Simulation summary

Crystal & Symmetry & System & Theory & Remark & Result \\
\hline
Pt5Al3 & Cmmm & (111) surface & r2SCAN meta-GGA & - & vacuum work function 4.79 eV \\
trigonal CsGa3Te3Th3 & #162 & - & r²SCAN+rVV10 & - & mass density 7.09 g/cm^3; energy relative to competing phases 14 meV per atom; cohesive energy 4.76 eV atom⁻¹; density of states at the Fermi level 0.21 per eV per atom \\
Ca6MnCu22 & Fm-3m & - & r2SCAN meta-GGA & - & V/N 15.6 Å3/atom \\
monoclinic CdCu2GeO4 & #13 & - & HSE06 hybrid DFT & - & calculated band gap E_g 1.59 eV \\
trigonal C6Ga4Nb9 & #162 & - & r2SCAN meta-GGA & - & ΔH_f -0.39 eV atom⁻¹ \\
tetragonal AuBaH(001) surface & #129 & - & r2SCAN meta-GGA & perhaps lowered by a distortion & γ_surf 0.37 J/m^2 \\
trigonal Au14Ba13Sb14(10-11) surface & #147 & - & r2SCAN meta-GGA & - & vacuum work function 3.75 eV \\
cubic Ba2O7U2 & #227 & interstitial helium & r2SCAN meta-GGA & - & He–host binding energy for a single guest atom -0.64 eV; relaxation volume of one He interstitial 2.2 Å3; change in total magnetic moment of the cell on adding one He atom 0.00 Bohr magnetons \\